DFT results

Mo₂IrNi (P4/mmm, #123)
functional: DFT (PBEsol)
mean density of states in a window of roughly ±0.2 eV centred on E_F: 0.730 states/eV per atom
Fermi velocity averaged over the Fermi surface: 4.040 10⁵ m/s
Hill-averaged shear modulus G_H: 143.7 GPa
modulus of elasticity (Hill average): 371.6 GPa
elastic stiffness constant C11: 401.3 GPa
elastic stiffness constant C12: 262.1 GPa

NbV2C2 (R-3m)
functional: AM05
mean density of states in a window of roughly ±0.2 eV centred on E_F: 0.516 states/eV per atom

In5N3Sb2 (R-3m)
functional: DFT (PBEsol)
mean density of states in a window of roughly ±0.2 eV centred on E_F: 0.307 states/eV per atom

Ti₂MoC (C2/m, #12)
functional: optB88-vdW
mean density of states in a window of roughly ±0.2 eV centred on E_F: 0.702 states/eV per atom
Fermi velocity averaged over the Fermi surface: 3.199 10⁵ m/s

Ti4CdC2P (P-6m2), on the lattice of Ti4InC2P
functional: DFT (PBEsol)
mean density of states in a window of roughly ±0.2 eV centred on E_F: 0.631 states/eV per atom

FePt₂Pd (P4/mmm, #123)
functional: DFT (PBEsol)
remark: not the ground state
mean density of states in a window of roughly ±0.2 eV centred on E_F: 0.963 states/eV per atom
Fermi velocity averaged over the Fermi surface: 4.241 10⁵ m/s
spin polarization near E_F: 2.88 %
Hill-averaged shear modulus G_H: 89.97 GPa
modulus of elasticity (Hill average): 238.9 GPa
elastic stiffness constant C11: 423.5 GPa

MoRh2Cu (I4/mmm)
functional: r2SCAN-L
mean density of states in a window of roughly ±0.2 eV centred on E_F: 0.587 states/eV per atom
Fermi velocity averaged over the Fermi surface: 4.653 10⁵ m/s

Zr₂InZn₆ (P6/mmm, #191)
functional: SCAN
mean density of states in a window of roughly ±0.2 eV centred on E_F: 0.440 states/eV per atom

rhombohedral BaBiO₃, (11-20) biaxial strain, ε = +2.25%
functional: DFT-LDA
mean density of states in a window of roughly ±0.2 eV centred on E_F: 0.069 states/eV per atom
avg. in-plane stress (+ = tension): 2.429 GPa

TiHfCN (Pmm2, #25), fixed TiNbCN cell
functional: r2SCAN meta-GGA
mean density of states in a window of roughly ±0.2 eV centred on E_F: 0.556 states/eV per atom
Fermi velocity averaged over the Fermi surface: 2.969 10⁵ m/s
intraband plasma frequency ω_p (isotropic average): 3.727 eV
bulk resistivity × MFP, directional mean: 12.65 10⁻¹⁶ Ω m²

Ag₃Cu (P4/mmm, #123)
functional: rev-vdW-DF2
mean density of states in a window of roughly ±0.2 eV centred on E_F: 0.269 states/eV per atom
Fermi velocity averaged over the Fermi surface: 11.65 10⁵ m/s

AgCu₂AsO₄ (I-42m, #121)
functional: r2SCAN meta-GGA
mean density of states in a window of roughly ±0.2 eV centred on E_F: 0.660 states/eV per atom

Ag₃Pd (I4/mmm, #139), fixed Ag₃Cu cell
functional: DFT-LDA
mean density of states in a window of roughly ±0.2 eV centred on E_F: 0.296 states/eV per atom
Fermi velocity averaged over the Fermi surface: 10.23 10⁵ m/s

Ti3RhAl3Sn2 (P-62m)
functional: PBEsol+SOC
mean density of states in a window of roughly ±0.2 eV centred on E_F: 1.090 states/eV per atom

GaAl₃N₂As₂ (P3m1, #156), fixed GaAl₃N₂P₂ cell
functional: r2SCAN meta-GGA
mean density of states in a window of roughly ±0.2 eV centred on E_F: 0.067 states/eV per atom

WC-type MoP, (11-20) biaxial strain, ε = -1%
functional: HISS
mean density of states in a window of roughly ±0.2 eV centred on E_F: 0.270 states/eV per atom
Fermi velocity averaged over the Fermi surface: 8.286 10⁵ m/s
energy difference ΔE with respect to the unstrained lattice: 5.061 meV atom⁻¹
avg. in-plane stress (+ = tension): -5.892 GPa

RhSn2 (I4/mcm), -1% biaxial strain in the (001) plane
functional: TM
mean density of states in a window of roughly ±0.2 eV centred on E_F: 0.391 states/eV per atom
energy difference ΔE with respect to the unstrained lattice: 3.910 meV atom⁻¹
avg. in-plane stress (+ = tension): -2.654 GPa

ZnNi₂Sb (Fm-3m, #225), fixed MgNi₂Sb cell
functional: OFR2
mean density of states in a window of roughly ±0.2 eV centred on E_F: 0.378 states/eV per atom
Fermi velocity averaged over the Fermi surface: 6.485 10⁵ m/s
maximum local spin moment: 0.000 μ_B

RuCuZn (P4/nmm)
functional: DFT (PBEsol)
mean density of states in a window of roughly ±0.2 eV centred on E_F: 0.472 states/eV per atom
Hill-averaged shear modulus G_H: 81.24 GPa
modulus of elasticity (Hill average): 211.5 GPa
elastic stiffness constant C11: 324.1 GPa
elastic stiffness constant C12: 100.9 GPa
elastic stiffness constant C13: 152.9 GPa

MgHfAg₂ (Fm-3m, #225)
functional: DFT-LDA
mean density of states in a window of roughly ±0.2 eV centred on E_F: 0.463 states/eV per atom
Fermi velocity averaged over the Fermi surface: 5.662 10⁵ m/s
Hill-averaged shear modulus G_H: 40.66 GPa
modulus of elasticity (Hill average): 109.7 GPa
elastic stiffness constant C11: 145.7 GPa
elastic stiffness constant C12: 108.4 GPa

Zr₄RuPd (P4/mmm, #123)
functional: HSE12s
mean density of states in a window of roughly ±0.2 eV centred on E_F: 0.675 states/eV per atom

Hf₂TiMnAl₃ (P6mm, #183), uniaxial [11-20] strain of +2%
functional: r2SCAN meta-GGA
remark: doubtful
mean density of states in a window of roughly ±0.2 eV centred on E_F: 0.457 states/eV per atom
spin polarization near E_F: 35.84 %
maximum local spin moment: 3.437 μ_B
energy difference ΔE with respect to the unstrained lattice: 3.656 meV atom⁻¹
uniaxial stress σ (positive in tension): 3.327 GPa

CuPd5As (P4/mmm)
functional: r2SCAN meta-GGA
mean density of states in a window of roughly ±0.2 eV centred on E_F: 0.462 states/eV per atom

La₃Sb₂Te (P-3m1, #164), fixed Y₃Sb₂Te cell
functional: DFT-LDA
mean density of states in a window of roughly ±0.2 eV centred on E_F: 0.290 states/eV per atom